DFT results

[DD-r2SCAN] HfO2 (Pca2_1, orthorhombic), La substituting for Hf (La_Hf), net spin moment: 1 μB for charge 0, 0 μB for charge -1 (remark: the same atoms are lower as another defect; from an extrapolated curve; such values missed their lab check): energy released on relaxing charge state 0 from the equilibrium geometry of charge state -1 to its own = 1.18 eV, Huang-Rhys parameter for charge state 0, from the relaxed geometry of charge state -1 = 34
[DFT (r2SCAN)] 3C-SiC (F-43m), Au on Si's site, net spin 2 μB at charge +1 and 3 μB at charge 0 (remark: such values missed their lab check): energy released on relaxing charge state +1 from the equilibrium geometry of charge state 0 to its own = 0.18 eV, Huang-Rhys parameter for charge state +1, from the relaxed geometry of charge state 0 = 2.7, effective vibrational energy ħΩ of the charge +1 state along the +1/0 configuration coordinate = 49 meV, energy released on relaxing charge state 0 from the equilibrium geometry of charge state +1 to its own = 0.20 eV, Huang-Rhys parameter for charge state 0, from the relaxed geometry of charge state +1 = 2.9, effective vibrational energy ħΩ of the charge 0 state along the +1/0 configuration coordinate = 55 meV
[DD-r2SCAN] sapphire (Al2O3), As substituting for Al (As_Al), net spin moment: 0 μB for charge 0, 1 μB for charge -1 (remark: such values missed their lab check): energy released on relaxing charge state 0 from the equilibrium geometry of charge state -1 to its own = 2.16 eV, Huang-Rhys parameter for charge state 0, from the relaxed geometry of charge state -1 = 66, effective vibrational energy ħΩ of the charge 0 state along the 0/-1 configuration coordinate = 28 meV, energy released on relaxing charge state -1 from the equilibrium geometry of charge state 0 to its own = 2.92 eV, Huang-Rhys parameter for charge state -1, from the relaxed geometry of charge state 0 = 100, effective vibrational energy ħΩ of the charge -1 state along the 0/-1 configuration coordinate = 26 meV
[DFT (r2SCAN)] beta-Si3N4, Ge–Ge defect pair (Ge_Si–Ge_Si), net spin moment: 0 μB for charge 0, 1 μB for charge -1 (remark: one charge is never the lowest (negative U); the pair isn't bound at some charges; from an extrapolated curve; such values missed their lab check): energy released on relaxing charge state -1 from the equilibrium geometry of charge state 0 to its own = 1.31 eV, Huang-Rhys parameter for charge state -1, from the relaxed geometry of charge state 0 = 30
[DFT (r2SCAN)] alpha-quartz SiO2 (P3_221, trigonal), As–Al defect pair (As_Si–Al_Si), net spin moment: 1 μB for charge -1, 0 μB for charge -2 (remark: one charge is never the lowest (negative U); the pair isn't bound at some charges; such values missed their lab check): energy released on relaxing charge state -1 from the equilibrium geometry of charge state -2 to its own = 1.52 eV, Huang-Rhys parameter for charge state -1, from the relaxed geometry of charge state -2 = 38, effective vibrational energy ħΩ of the charge -1 state along the -1/-2 configuration coordinate = 33 meV, energy released on relaxing charge state -2 from the equilibrium geometry of charge state -1 to its own = 1.76 eV, Huang-Rhys parameter for charge state -2, from the relaxed geometry of charge state -1 = 41, effective vibrational energy ħΩ of the charge -2 state along the -1/-2 configuration coordinate = 37 meV
[DD-r2SCAN] C (Fd-3m), Nb on C's site, net spin 0 μB at charge +1 and 1 μB at charge 0 (remark: such values missed their lab check): energy released on relaxing charge state +1 from the equilibrium geometry of charge state 0 to its own = 0.54 eV, Huang-Rhys parameter for charge state +1, from the relaxed geometry of charge state 0 = 15, effective vibrational energy ħΩ of the charge +1 state along the +1/0 configuration coordinate = 37 meV, energy released on relaxing charge state 0 from the equilibrium geometry of charge state +1 to its own = 0.81 eV, Huang-Rhys parameter for charge state 0, from the relaxed geometry of charge state +1 = 31, effective vibrational energy ħΩ of the charge 0 state along the +1/0 configuration coordinate = 26 meV
[hybrid DFT (HSE06)] GaN, F–Fe defect pair (F_i–Fe_Ga), spin magnetic moments of 3 and 4 μB in charge states +1 and 0, respectively, metastable in charge state +1 (remark: the same atoms are lower as another defect; the pair isn't bound at some charges; one charge would lose its carrier to a band; from an extrapolated curve; such values missed their lab check): energy released on relaxing charge state +1 from the equilibrium geometry of charge state 0 to its own = 0.27 eV, Huang-Rhys parameter for charge state +1, from the relaxed geometry of charge state 0 = 5.5